Computed values

With MACE-MPA-0 (machine-learned potential), we obtain for HgMg4S2Te3 (R3m) a shear modulus (Hill average) of 14.61 GPa, a Young's modulus (Hill average) of 39.21 GPa, an elastic constant C11 of 65.59 GPa, an elastic constant C12 of 32.93 GPa, an elastic constant C13 of 26.88 GPa and an elastic constant C33 of 67.60 GPa.